DFT-PBEsol gives the (11-20) surface of Co2PBr (P-6m2) (6.4 Å film) a mean nearest-neighbour distance of 2.194 Å, a slab thickness between the outermost nuclei of 5.880 Å and a minimum distance between any two atoms of 2.121 Å.